First-principles data

MgInP3O9 (P-6c2), gap: HSE06, wavelength: 589, thickness: 500 by r2SCAN with independent particles and HSE06's gap, at 589 nm => sub-direct-gap refractive index n(589 nm) 1.73, birefringence at 589 nm (if below the direct band gap) 0.064